Simulation summary

Dy4TeSe5 (space group Fdd2) by hybrid DFT (HSE06) (remark: 4f levels left out) → calculated E_gap 1.71 eV
tetragonal Ti4C3N (space group I4/mmm) by DFT (r2SCAN) → calculated E_gap 0.00 eV
monoclinic CuLiO2 (space group C2/m) by HSEsol → calculated E_gap 2.41 eV
rhombohedral Sn3Ir5Ru3Ta8Li3Ge5 (space group R3m) by DFT (r2SCAN) → calculated E_gap 1.02 eV